DFT results

BEEF-vdW on rescaled rev-vdW-DF2 geometries predicts that Mo in place of one Cu atom 3.7 Å below the Cu(110) surface (remark: the same calculation in rev-vdW-DF2 missed its lab check on pure metals) has a substitution energy (Mo taken from solid Mo, Cu returned to solid Cu) of 1.76 eV. rev-vdW-DF2 gives Si-substituted Pd(111) (one host atom replaced in the top layer) (remark: this method missed its lab check on pure metals) a substitution energy (Si taken from solid Si, Pd returned to solid Pd) of -2.16 eV and a segregation energy (from the like site 4.5 Å deep, negative if this site is favored) of -0.22 eV. rev-vdW-DF2 gives Si substituting for one Nb atom at a depth of 3.3 Å in Si-terminated NbSi$_{2}$(10$\bar{1}$2) (remark: this method missed its lab check on pure metals) a substitution energy (Si taken from solid Si, Nb returned to solid Nb) of 3.50 eV and a segregation energy (from the like site 4.1 Å deep, negative if this site is favored) of -0.48 eV. RPBE on rescaled rev-vdW-DF2 geometries gives Ag_Si in CsCl-type RuSi(110) (Ru/Si termination, site depth 2.1 Å) (remark: the same calculation in rev-vdW-DF2 missed its lab check on pure metals) a substitution energy (Ag taken from solid Ag, Si returned to solid Si) of 3.15 eV and a segregation energy (from the like site 4.2 Å deep, negative if this site is favored) of 0.21 eV. RPBE on r2SCAN geometries predicts that amorphous WN with one W atom replaced by B (mean over sites) (remark: not checked against measurements; a learned potential made the glass) has a substitution energy (against bulk B and bulk W) of 0.21 eV. r2SCAN+rVV10 on rescaled rev-vdW-DF2 geometries predicts that substitutional S at a site 3.7 Å below the Rh(100) surface (remark: the same calculation in rev-vdW-DF2 missed its lab check on pure metals) has a substitution energy (S taken from gaseous H2S minus H2, Rh returned to solid Rh) of 1.26 eV. r2SCAN+rVV10 on rescaled rev-vdW-DF2 geometries predicts that B in place of one Ni atom 0.1 Å below the Ni/Si-terminated NiSi(010) surface (axes b < a < c) (remark: the same calculation in rev-vdW-DF2 missed its lab check on pure metals) has a substitution energy (B taken from gaseous BH3 minus 3/2 H2, Ni returned to ferromagnetic solid Ni) of 0.57 eV and a segregation energy (from the like site 5.0 Å deep, negative if this site is favored) of -1.43 eV. RPBE on rescaled rev-vdW-DF2 geometries predicts that Cu in place of one Si atom 4.5 Å below the Si-terminated hexagonal MoSi2(10-11) surface (remark: the same calculation in rev-vdW-DF2 missed its lab check on pure metals) has a substitution energy (Cu taken from solid Cu, Si returned to solid Si) of 1.13 eV.